First-principles data

VO (R-3m), +1% uniaxial strain along [0001], other dimensions held by PBEsol+U -> net moment 0.0 μB per atom
NbWV2O8 (Cmm2), +2.4% biaxial strain in the (100) plane by PBE -> net moment 0.2 μB per atom
AlCuCo (Imma) by PBE -> net moment 0.3 μB per atom
MnS (P63/mmc) by PBE -> net moment 0.0 μB per atom